With r²SCAN+U, we obtain for As1 Cs1 F6 Ni1 (C2, #5) an average Bader charge of Cs of 0.95 e, an average Bader charge of Ni of 1.49 e, an average Bader charge of As of 2.05 e and an average Bader charge of F of -0.75 e.